Within hybrid DFT (HSE06), H6La2Ni (space group I4/mmm) is found to have a mean atomic volume of 10.4 Å³/atom. Within linear response in PBEsol, with spin-orbit coupling, HfZr2TiReOs3 (space group P4mm) is found to have an EPC constant λ calculated with SOC of 0.39. chalcopyrite Ga0.5Al0.5As was studied in HSEsol, where its computed minimum vertical gap between the valence and conduction bands equals 1.97 eV, its bandgap calculated with spin–orbit coupling (SOC) equals 1.85 eV, its density ρ equals 4.57 g/cm^3 and its formation energy with respect to competing phases equals 4 meV/atom. The (10-17) surface of KLuO2 (space group R-3m) was studied in DFT (r2SCAN), where its surface formation energy equals 0.79 J/m^2.